Simulation summary

At the PW6B95-D3(BJ)//ωB97X-D3(BJ) level, the gas-phase reaction Hf(MeCp)2(CH3)2 + cyclo[CH2SiH2CH2SiH2] → Hf(CH2SiH2CH2SiH2(cyclo[CHCHCHCHC(CH3)]))(MeCp)(CH3)2 (second reactant: a molecular model of a carbosilane ring of two Si; surface modeled: a low-k organosilicate) (remark: not checked against measurements) shows an enthalpy of reaction at 298 K of 74.6 kJ mol⁻¹.
According to r2SCAN-D4//ωB97X-D3(BJ), the gas-phase oxidative addition of HI to Ir(CH2CHCH2)(CO)2 to form IrH(CH2CHCH2)I(CO)2 (remark: the same calculation in ωB97M-V missed its lab check on transition metals' reaction enthalpies; the path may end in a higher isomer of the product) has an enthalpy of reaction at 298 K of -107.3 kJ mol⁻¹.
According to PBE0-D3(BJ)//ωB97X-D3(BJ), the gas-phase reaction MoCp2 + Si(OH)(CH3)(OSiH3)2 → MoH(OSi(CH3)(OSiH3)2)Cp2 (second reactant: a molecular model of a silanol beside a methyl; surface modeled: a low-k organosilicate) (remark: not checked against measurements) has an enthalpy of reaction at 298 K of -115.4 kJ mol⁻¹.
At the r2SCAN-D4//ωB97X-D3(BJ) level, the gas-phase ligand exchange Ni(acac)2 + SiH2I2 → Ni(acac)I + SiH2IOC(CH3)(CHC(CH3)(O)) (acac: acetylacetonate) (remark: not checked against measurements; a ground state's spin is unsure) shows an enthalpy of reaction at 298 K of 8.8 kJ mol⁻¹.
At the PBE0-D3(BJ)//ωB97X-D3(BJ) level, the gas-phase protolysis Ru(CH3)Cp(CO)2 + HCOOH → Ru(HCOO)(CH3)(CO)2 + CpH (remark: the same calculation in ωB97M-V missed its lab check on transition metals' reaction enthalpies) shows an enthalpy of reaction at 298 K of 97.2 kJ mol⁻¹.
At the ωB97M-V//ωB97X-D3(BJ) level, the protonolysis reaction ReF6(g) + HI(g) → ReF5I(g) + HF(g) (remark: this method missed its lab check on transition metals' reaction enthalpies; strong spin-orbit coupling is left out) shows an enthalpy of reaction at 298 K of 21.6 kJ mol⁻¹, a Gibbs free energy change for the reaction at 100 °C and 1 bar of 21.1 kJ mol⁻¹, a Gibbs free energy change for the reaction at 200 °C and 1 bar of 20.9 kJ mol⁻¹, a Gibbs free energy change for the reaction at 300 °C and 1 bar of 20.8 kJ mol⁻¹ and a Gibbs free energy change for the reaction at 400 °C and 1 bar of 20.6 kJ mol⁻¹.
At the r2SCAN-D4//ωB97X-D3(BJ) level, the gas-phase oxidative addition RuH2(PF3)3 + HI → RuH3I(PF3)3 (remark: the same calculation in ωB97M-V missed its lab check on transition metals' reaction enthalpies; a species has a lower, rearranged form) shows an enthalpy of reaction at 298 K of -101.7 kJ mol⁻¹.
At the PBE0-D3(BJ)//ωB97X-D3(BJ) level, the protonolysis reaction Ru(NH2)F4(g) + NH3(g) → Ru(NH2)2F3(g) + HF(g) (remark: the same calculation in ωB97M-V missed its lab check on transition metals' reaction enthalpies) shows an enthalpy of reaction at 298 K of -65.6 kJ mol⁻¹.
According to PBE0-D3(BJ)//ωB97X-D3(BJ), the protonolysis reaction In(CH3)2F(g) + HF(g) → In(CH3)F2(g) + CH4(g) has an enthalpy of reaction at 298 K of -74.1 kJ mol⁻¹.
At the r2SCAN-D4//ωB97X-D3(BJ) level, the gas-phase oxidative addition of HI to IrH(CO)3 to form IrH2I(CO)3 (remark: the same calculation in ωB97M-V missed its lab check on transition metals' reaction enthalpies; the path may end in a higher isomer of the product) shows an enthalpy of reaction at 298 K of -130.1 kJ mol⁻¹.
According to optB88-vdW//PBE0-D3(BJ), the gas-phase reaction Zn(C2H5)2 → ZnH(C2H5) + C2H4 (remark: the same calculation in ωB97M-V missed its lab check) has a reaction enthalpy at 298 K of 94.5 kJ mol⁻¹.
At the r2SCAN-D4//ωB97X-D3(BJ) level, the protonolysis reaction SiH2I2(g) + CH3SH(g) → SiH2ISCH3(g) + HI(g) shows an enthalpy of reaction at 298 K of 12.4 kJ mol⁻¹.
According to CCSD(T)//ωB97X-D3(BJ), the protonolysis reaction BHCl2(g) + H2(g) → BH2Cl(g) + HCl(g) has an enthalpy of reaction at 298 K of 75.3 kJ mol⁻¹.
According to PBE0-D3(BJ)//ωB97X-D3(BJ), the gas-phase formation of Sn(SiCl3)Cl3 and SiCl4 from SnCl4 and Si2Cl6 by silylation (remark: not checked against measurements) has an enthalpy of reaction at 298 K of -39.4 kJ mol⁻¹.
At the r2SCAN-D4//ωB97X-D3(BJ) level, the ligand redistribution MoHF5(g) + AlH3(g) → MoH2F4(g) + AlH2F(g) (remark: not checked against measurements; a species has a lower, rearranged form) shows an enthalpy of reaction at 298 K of -113.4 kJ mol⁻¹.
According to CCSD(T)//ωB97X-D3(BJ), the protonolysis reaction Hf(CH3O)4(g) + HI(g) → Hf(CH3O)3I(g) + CH3OH(g) (remark: the same calculation in ωB97M-V missed its lab check on transition metals' reaction enthalpies) has an enthalpy of reaction at 298 K of -27.6 kJ mol⁻¹.